## dinickel silicide (Ni₂Si) (space group Pnma), vacancy-assisted osmium migration, on Ni's site, paired with a vacancy of Ni, axes b < a < c
PBEsol on r²SCAN geometries results
remark: the same calculation in r2SCAN missed its lab check
E_a for diffusion at constant c_v: 1.57 eV

## OsAl (space group Pm3̄m), vacancy-assisted zinc migration, on Os's site, paired with a vacancy of Os
DFT (r2SCAN) results
remark: this method missed its lab check; an upper bound
E_a for diffusion at constant c_v: 2.80 eV

## molybdenum hemicarbide (Mo₂C) (space group Pbcn), vacancy-assisted silicon migration, on Mo's site, paired with a vacancy of Mo, axes a < c < b
DFT (r2SCAN) results
remark: this method missed its lab check
E_a for diffusion at constant c_v: 2.17 eV

## hafnium monocarbide (HfC) (space group Fm3̄m), vacancy-assisted tungsten migration, on Hf's site, paired with a vacancy of Hf
optB86b-vdW on r²SCAN geometries results
remark: the same calculation in r2SCAN missed its lab check; a lower path may be missing
E_a for diffusion at constant c_v: 5.38 eV